Formula & System & Method & Remark & Result \\
\hline
monoclinic HfO$_2$ & interstitial Cu atom, q = +3 & r2SCAN & - & average Bader charge of 4 O atoms 1.8 Å from the defect center -1.17 e; average Bader charge of 2 Hf atoms 2.6 Å from the defect center 2.61 e; average Bader charge of 2 O atoms 2.6 Å from the defect center -1.36 e; average Bader charge of 2 Hf atoms 3.0 Å from the defect center 2.67 e; average Bader charge of 2 O atoms 3.1 Å from the defect center -1.36 e; average Bader charge of 2 Hf atoms 3.3 Å from the defect center 2.66 e \\
Cl-covered Si(001)-2×1, strained by +3.0% in its plane & reaction Sn (second layer) + Si (top layer) → Sn (top layer) + Si (second layer) (direct exchange between the top two layers; the two bonded atoms swap places directly, with no adatom or vacancy to help), 2.51 nm² cell & HSE06-D3(BJ)//r²SCAN+rVV10 & not checked against measurements & activation energy 3.49 eV; reverse barrier 3.36 eV \\